Simulation summary

PBEsol ΔSCF on HSE06 geometries predicts that an In atom (bonded to 4 As at 2.58 to 2.84 Å; 2.3 Å into the In0.5Ga0.5As from the interface) in a stack of Al2O3 on the As-terminated In0.5Ga0.5As(001) surface (remark: atoms' shifts narrowly missed their lab check; one small model of the interface; the alloy is an ordered stand-in) has an In 3d XPS peak shift toward higher binding energy from the average position inside the In0.5Ga0.5As of 0.07 eV, an In 3d XPS shift (initial-state part, referenced to the average peak position inside the In0.5Ga0.5As) of 0.07 eV and a final-state screening component of the In 3d XPS shift from the mean line in the bulk-like region of the In0.5Ga0.5As of 0.00 eV.
r2SCAN ΔSCF gives an In atom (neighbours O at 2.09, 2.17, 2.19, 2.20 and 2.20 Å; nearest metal Zn at 2.89 Å; 2.5 Å from the defect) at an O vacancy (charge +2; the missing O was bonded to 2 In and 1 Ga; nearest metals Ga at 2.4 Å, In at 2.5 Å, In at 2.5 Å, Ga at 3.0 Å and Zn at 3.1 Å) in a-InGaZnO4 (remark: not checked against measurements; a learned potential made the glass; without the cell's charged background, about 0.2 eV higher per unit of positive charge) a ΔEB(In 3d) with respect to the pristine-film In average of 0.43 eV.